Within SOGGA, trigonal Pb2Hg4STe5 (P3m1) (remark: without LO-TO splitting) is found to have a highest optical phonon frequency at Γ of 172 cm-1.

Within PBEsol, K2NiF4-type Ca2SiO4 (I4/mmm) (remark: without LO-TO splitting) is found to have a highest optical phonon frequency at Γ of 737 cm-1.